1. Cu8SiS6 (space group Pmn21): hybrid DFT (HSE06) formation enthalpy -0.41 eV/atom